compound & symmetry & system & functional & remark & result \\
\hline
ordered Hf$_{0.5}$Zr$_{0.5}$S$_{1.5}$Te$_{0.5}$ & P3m1 & biaxially strained by +1.5% in the (0001) plane & r2SCAN+D3(BJ) & without LO-TO splitting & top optical phonon 321 cm⁻¹ \\
CaO$_3$Sr$_2$ & P$\bar{3}$m1 & +1% equibiaxial strain in (0001), other strain components zero & G0W0+BSE & - & refractive index at 589 nm with excitons 1.957 \\
AlCuMg$_2$Se$_4$ & I$\bar{4}$2m & biaxially strained by -1.5% in the (100) plane & hybrid DFT (HSE06) & - & theoretical band gap 2.75 eV \\
CoCuNiSn$_2$ & P3m1 & biaxially strained by +2% in the (11$\bar{2}$0) plane & DFT (PBEsol) & - & lowest optical phonon at the zone centre (negative if imaginary) 99.35 cm⁻¹ \\
ordered Mg$_{0.4}$Cd$_{0.2}$Zn$_{0.4}$Se & R3m & biaxially strained by +0.5% in the (0001) plane & PBEsol+D3(BJ) & - & volume 24.9 Å³ per atom \\
Ag$_2$Se$_3$Ti & Imm2 & in the Ag$_2$SnSe$_3$ lattice & DFT (r2SCAN) & without LO-TO splitting & top optical phonon 324 cm⁻¹ \\
CSbTa$_6$ & R$\bar{3}$ & - & DFT (r2SCAN) & - & density of states within about 0.2 eV of the Fermi level 0.660 states/eV per atom \\
HfPtSi & Imm2 & - & PET-OMAD-S (machine-learned potential) & - & energy of formation -1.13 eV per atom \\